| compound | space group | system | method | remark | result |
|---|---|---|---|---|---|
| outward F diffusion at Mo(111) | - | 3 F adatoms per cell (5.8 per nm²), the least tightly bound one going from its lowest-energy absorbed state 2.15–4.3 Å deep to the lowest-energy one up to 2.15 Å deep, the rest staying on the surface | r²SCAN+rVV10 on rescaled rev-vdW-DF2 geometries | not checked against measurements | zero-point-exclusive overall barrier height 0.34 eV |
| an interstitial N2 molecule in amorphous Ga-Zn oxide (Ga:Zn = 5:1) | - | mean over sites beside voids | HISS + transition-state theory with r²SCAN prefactors | a learned potential made the glass; not checked against measurements; a lower hop is often missed; one hop doesn't show how mobile it is | log₁₀(k/s⁻¹) of the lowest-barrier N$_{2}$ migration hop at 100 °C, q = 0 -12.9; log₁₀(k/s⁻¹) of the lowest-barrier N$_{2}$ migration hop at 250 °C, q = 0 -5.7; log₁₀(k/s⁻¹) of the lowest-barrier N$_{2}$ migration hop at 400 °C, q = 0 -1.7 |
| isolated La atom dissolved in a-SiO$_{2}$ (OH:Si = 1:6) | - | q = +1, mean over supercells | HSE06 on r²SCAN geometries | not checked against measurements; the glass is a bond-switching model; a saddle is unconfirmed; a lower path may be missing | migration barrier over 10 Å from the lowest-energy site 4.58 eV |
| the reactant complex of the gas-phase oxidative addition NiCl2 + SiHCl3 → NiH(SiCl3)Cl2 | - | triplet | r²SCAN-D4//ωB97X-D3(BJ) | not checked against measurements | ΔH(298 K) relative to separated reactants -30.0 kJ/mol |
| hydroxylated α-cristobalite SiO$_{2}$(101) (single silanols, 4.9 OH/nm²) | - | band of the O-H stretch of hydrogen-bonded OH bonded to Si (the lower in wavenumber of 2 such; one mode per cell) at the reacting site after the step O-MoCl4* + H2O → O-MoCl3(OH)* + HCl (earlier: MoCl5 binds at O-H and loses Cl as HCl), 1.6 nm² supercell | r²SCAN+rVV10 | the product may have lower forms | d$_{avg}$ of the bonds involved in the stretching mode 0.973 Å; longitudinal Cartesian force constant between the bonded atoms 43.5 eV/Å²; HB length (H...Cl) 2.23 Å |
| 4H-SiC | P63mc | B on C's site next to Be on Si's site, in its lowest form at each charge | DFT-HSE06 | not checked against measurements | minimum principal component of the elastic dipole tensor, charge state -1, Fermi level at the valence band maximum (positive for expansion) -0.6 eV; second-largest principal value of the elastic dipole tensor P$_{ij}$ at q = -1 with the Fermi level at the valence band edge (positive sign for expansion) 7.2 eV; maximum principal elastic dipole, charge -1, E$_{F}$ − E$_{VBM}$ = 0 (positive for expansion) 11.5 eV |
| reactant-side complex (gas-phase protolysis, Ta(CH$_{3}$)$_{3}$Cl$_{2}$ + CH$_{3}$SH → Ta(CH$_{3}$S)(CH$_{3}$)$_{3}$Cl + HCl) | - | singlet spin state | PW6B95-D3(BJ)//ωB97X-D3(BJ) | not checked against measurements | ΔH(298 K) relative to separated reactants -24.0 kJ/mol |
| monoclinic HfO2 | P21/c | Ta on Hf's site next to interstitial N, in its lowest form at each charge | DFT-HSE06 | the pair may not be bound; not checked against measurements | relaxation volume for q = +3, E$_{F}$ at the VBM 1.8 Å3; defect relaxation volume in charge state +3 at E$_{F}$ = E$_{CBM}$ 1.9 Å3 |
| Si(CH$_{3}$)(OH)$_{2}$–OSiH$_{3}$ + H$_{3}$PO$_{4}$ (aqueous Si–O cleavage, low-k organosilicate cluster model) | - | +1 explicit H2O, [etchant] = 1 M, associative route | B3LYP-D4/C-PCM | this method missed its lab check | Gibbs free energy rise ΔG (25 °C, between the two barrier-defining points of ωB97M-V) 87.9 kJ/mol |
| transition state of the gas-phase ligand exchange SiH(CH3)2(N(CH3)2) + AlH3 → SiH2(CH3)(N(CH3)2) + AlH2(CH3) | - | S = 0 pathway | ωB97X-D3(BJ) | - | imag. freq. (abs. value) 194 cm^-1; r(Si–Al) for the extra bond linking the two reactants 2.62 Å; Si-Al Mayer bond order (extra bond between the reactants) 0.27; Hirshfeld fragment charge (first reactant) 0.09 e |
| the transition state of the gas-phase ligand exchange Cu(hfac)(vtms) + BH3 → CuH(vtms) + BH2OC(CF3)(CHC(CF3)(O)) | - | singlet path, step 2 of 2; hfac: hexafluoroacetylacetonate, vtms: vinyltrimethylsilane, SiC5H12 | ωB97X-D3(BJ) | - | imag. freq. (abs. value) 32 cm^-1; r(Cu–B) for the extra bond linking the two reactants 2.10 Å; Cu-B Mayer bond order (extra bond between the reactants) 0.38; r(Cu–H) for the extra bond linking the two reactants 1.75 Å; Cu-H Mayer bond order (extra bond between the reactants) 0.36; Hirshfeld fragment charge (first reactant) 0.29 e |
| amorphous Al2O3 with 7.2 OH per nm² | - | C atom (bonded to 2 H and 2 C; C-C 1.53 to 1.54 Å) of intact adsorbed BuPO3H2, coverage 0.45 per nm² | r²SCAN+rVV10 | one small patch, and a learned potential made the glass; the surface is metastable, as it has a lower form | shortest C-H bond distance 1.09 Å; distance from C to its farthest bonded H neighbor 1.10 Å; height h above the top non-H atom of the adsorbate-free slab 1.8 Å |
| amorphous In$_{2}$O$_{3}$ | - | O atom (bonded to 3 In; 1.61 Å from the defect) at interstitial H (charge +1; as a hydroxyl; nearest metals In at 2.5 Å, In at 2.6 Å, In at 2.7 Å, In at 2.8 Å and In at 2.9 Å) | LAK on r²SCAN geometries | such values missed their lab check; a learned potential made the glass | nuclear quadrupole coupling constant C_Q of ¹⁷O 3.09 MHz |
| amorphous Ga-Zn oxide (Ga:Zn = 1:1) | - | O atom (bonded to 2 Ga and 1 Zn at 1.83 to 1.90 Å) (the higher in coupling of 2 such), defect-free, quenched sample 8 | r²SCAN with semicore states | such values missed their lab check; a learned potential made the glass | nuclear quadrupole coupling constant C_Q of ¹⁷O 5.90 MHz |
| a-In-Ga-O (cation ratio In:Ga = 2:1) | - | O atom (bonded to 4 In at 2.18 to 2.38 Å), quenched, defect-free, sample ID 4 | r²SCAN with semicore states | such values missed their lab check; a learned potential made the glass | nuclear quadrupole coupling constant C_Q of ¹⁷O -3.03 MHz |
| one Au interstitial in FSG (SiOF) with 7% F | - | mean of per-cell minimum-energy sites | DFT-r2SCAN | not checked against measurements; the glass is a bond-switching model | charge-state transition level (0/+) referenced to the VBM 3.24 eV; acceptor ionization energy (−/0) 4.01 eV |
| magnesium zinc oxide MgZnO$_{2}$ | Pmc2$_{1}$ | Bi on the Mg site, ordered alloy | r²SCAN with HSE06 band edges + a hydrogenic model with r²SCAN's band mass | spin-orbit coupling matters here, and is left out; the host's gap may be too narrow | charge-state transition level (0/+) referenced to the VBM 3.78 eV; donor ionization energy (0/+) 0.08 eV |
| clean m-ZrO$_{2}$($\bar{1}$11) | - | etch step *ZrBr + HBr(g) → *ZrBr-Br + H (on 1 O), where Br is shared with Zr (HBr splitting its H-Br bond; once the site has reacted with 1 HBr), surface unit cell of 1.33 nm² | rev-vdW-DF2//r²SCAN+rVV10 | not checked against measurements; other bonds change too; the product isn't quite the equation's | product energy with respect to the separated reactants -0.91 eV |
| amorphous In-Ga-Zn-O (In:Ga:Zn = 4:2:3) | - | O atom (bonded to 2 Ga and 1 Zn; to 2 Ga and 2 Zn without the defect; 2.44 Å from the defect) at an O vacancy with one H 3.7 Å away (charge -1; as H on metal; the missing O was bonded to 1 In, 1 Ga and 2 Zn; the metals nearest to the vacant site are Zn at 1.6 Å, In at 2.0 Å, In at 2.2 Å, Zn at 2.3 Å and Ga at 3.0 Å) | HSE06 on r²SCAN geometries | such values missed their lab check; a learned potential made the glass; it may ionize in a larger cell; metals trap two of the electrons, and in HSE06 such forms are almost never as stable as charge +1 | nuclear quadrupole coupling constant C_Q of ¹⁷O 4.94 MHz |
| indium monophosphide | F$\bar{4}$3m | nickel replacing indium at the phosphorus core of the Lomer edge dislocation, Burgers vector 1/2⟨110⟩, line along ⟨110⟩, glide plane (001), core structure: 5/7 ring, one defect per 16.7 Å of line | DFT-r2SCAN | this method missed its lab check in Si; includes the potential of a charged line, which depends on the cell; the crystal between the cell's cores is strongly sheared | defect–dislocation binding energy at E$_{F}$ = E$_{V}$ + 0.37 eV, positive for attraction 0.86 eV; defect–dislocation binding energy at E$_{F}$ = E$_{V}$ + 0.61 eV, positive for attraction 0.89 eV |
| bare Si$_{0.5}$Ge$_{0.5}$(100) slab with surface dimers buckled in a p(2 × 2) pattern | - | Si atom (bonded to 3 H and N; one of 3 alike) of intact adsorbed trisilylamine, areal coverage of 0.82 per square nanometer | r²SCAN+rVV10 | one random arrangement of the alloy; at best metastable, as a reacted form is lower | shortest Si-H bond distance 1.47 Å; distance from Si to its farthest bonded H neighbor 1.48 Å; Si-N bond distance 1.82 Å; height h above the top non-H atom of the adsorbate-free slab 2.4 Å |
| vanadium disilicide | P6$_{2}$22 | O atoms randomly occupying interstitial sites, c = 3.2/100 per lattice site, FM starting guess | DFT-PBEsol | the interstitials may not be on their most stable site | root mean square deviation (RMSD) of atomic positions from the lattice sites 0.09 Å; largest principal strain against the perfect crystal at equal volume, in any cell, uncertain by up to 2 points 0.5 %; average number of silicon atoms coordinating an interstitial 2; average number of vanadium atoms coordinating an interstitial 2 |
| aluminium antimonide | F$\bar{4}$3m | tensile loading in the [100] direction, uniaxial stress state | DFT-r2SCAN | - | d(Al–Sb) of the most stretched bond at tensile strain ε = 27.5% 2.858 Å; d(Al–Sb) of the most stretched bond at tensile strain ε = 30% 2.876 Å; d(Al–Sb) of the most stretched bond at tensile strain ε = 32.5% 2.890 Å; d(Al–Sb) of the most stretched bond at tensile strain ε = 33.8% 2.899 Å; d(Al–Sb) of the most stretched bond at tensile strain ε = 35% 2.897 Å |
| pristine Co(0001) | - | surface Co atom (bonded to H and 9 Co; level with the adsorbate-free surface's top heavy atom; one of 2 alike) beside reacted SiH3Cl (split into ClH2Si (on Co) and H (on Co)), areal coverage of 1.19 per square nanometer | r²SCAN on r²SCAN+rVV10 geometries | other products may be lower | Bader charge on Co in the ground state 0.07 e; Q$_{Bader}$ of Co (final state, incl. core-hole charge) -0.05 e; local spin magnetic moment on Co in the ground state 1.82 Bohr magnetons; local spin moment of Co in the presence of the core hole 0.47 Bohr magnetons |